DD-PBE0 on HSE06 geometries predicts that the hydrogen-hydrogen pair (Hᵢ–Hᵢ) in hexagonal GeO₂ (charge +1, spin 1/2, about C1 symmetry, nucleus: Ge with 4 O at 1.73 to 1.74 Å, 3.3 Å from the atom with the most spin) (remark: this charge is never the stable one; the isotropic part lacks core polarization) has an isotropic ⁷³Ge hyperfine constant of -28.0 MHz and an anisotropic ⁷³Ge hyperfine coupling constant b (A∥ = a + 2b) of -1.21 MHz.
r²SCAN on HSE06 geometries gives C on Ge's site next to a vacancy of Ge in diamond-cubic Ge in Fd-3m (at the measured lattice, charge -2, spin 1, about Cs symmetry, nucleus: Ge with 4 Ge at 2.46 to 2.49 Å, 7.11 Å from the atom with the most spin, mean of 2 alike) (remark: the isotropic part lacks core polarization) an isotropic ⁷³Ge hyperfine constant of -5.42 MHz and an anisotropic ⁷³Ge hyperfine coupling constant b (A∥ = a + 2b) of -1.12 MHz.